YNbB4 (#47) by PET-OMAD-S (machine-learned potential) → formation energy from the elements -0.8 eV atom⁻¹
Ti3IrSi4 (#6), uniaxial strain ε = -2% along [001] by GGA-PBEsol → largest Si–ligand distance in the first coordination shell 2.706 angstrom, mean transverse strain ε_trans 0.652 %
Ru2SnSeS2 (#7) by r²SCAN (remark: doubtful: the gap is so narrow that the bands may be crossed or inverted) → calculated minimum direct band gap 0.098 eV
quartz (SiO2) (#154), (0001)-plane biaxial strain: +0.5% by r²SCAN (remark: doubtful: the differences between the cells may be largely numerical noise or rounding) → orientationally averaged effective hole mass (harmonic average) 3.247 m0
ScMnCo (Imma) by WC (remark: not the ground state; doubtful: it includes the strain energy of another functional's geometry) → formation energy from the elements -0.3 eV atom⁻¹
YGaAlN3 (Imm2), +0.8% biaxial strain in the (001) plane by GGA-PBEsol → V/N 11 A^3/atom
Ga4N3As (#160) by r²SCAN → average DOS within approximately ±0.2 eV of the Fermi level 0.141 states/eV per atom
thortveitite-type In2Ge2O7 (#12) by GGA-PBE → formation energy from the elements -1.6 eV atom⁻¹
Ni6Au6Ga3Al (#187) by GGA-PBE → V/N 14 A^3/atom
zinc-blende CdSe (#216) by GW (G₀W₀@PBEsol) → calculated bandgap energy 1.2 eV [lab value: band gap 1.7 eV (sphalerite, 300 K, direct)]
B2 CoFe (Pm-3m) by GGA-PBEsol → average DOS within approximately ±0.2 eV of the Fermi level 0.708 states/eV per atom, mean carrier speed at the Fermi energy 3.465 10⁵ m/s, spin polarisation near the Fermi level -58.06 %, largest local magnetic moment (spin contribution) 2.796 Bohr magnetons [lab value: ordered moment 3 μB (CuZn type, for Fe, ordered state)]
Al3Te4 (Fd-3m) by PBE+D3(BJ) → calculated bandgap energy 0.0 eV